First-principles data

Compound	Symmetry	System	Theory	Remark	Result
Hf₆MnP₂	P-62m	-	HSE06	-	electronic DOS in a window of about ±0.4 eV centered on the Fermi energy 0.411 states/eV per atom; spin polarization around the Fermi energy 1.42 %; maximum atom-resolved spin moment 2.933 Bohr magnetons
LiSnS₂(10-10) surface	R-3m	8.7-Å-thick slab	r2SCAN+SOC	doubtful: it includes the strain energy of another functional's geometry	surface formation energy 0.3 J m-2
Li₂PdBr₆	P-31m	neutral Li-site vacancy, supercell size: 27 atoms	r2SCAN+D3(BJ)	-	total spin magnetic moment of the cell 1 Bohr magnetons; maximum atom-resolved spin moment 0.118 Bohr magnetons
Cu5Sn	F-43m	Cd substituting for Sn, 1 in 4	vdW-DF3-opt2	doubtful: it includes the strain energy of another functional's geometry	substitutional energy 0.1 eV
Sb₂STe₂	Pm	sheet, layer number N = 1	LDA	doubtful: it includes the strain energy of another functional's geometry	formation energy per atom -0.1 eV atom⁻¹
V₂MoPd(110) surface	P4/mmm	10.8-Å-thick slab	r2SCAN	-	mean nearest-neighbor separation 2.533 angstrom; distance between the top and bottom atomic planes of the slab 8.581 angstrom; minimum interatomic distance 2.476 angstrom
Zr₃Se	-	(110) film, approx. thickness 8 Å, Sn instead of the outermost Zr	r2SCAN	-	vacuum work function 4.3 eV
CrCo₂(001) surface	Cmcm	9.8-Å-thick slab	MEAM (force field)	-	surface formation energy 1.8 J m-2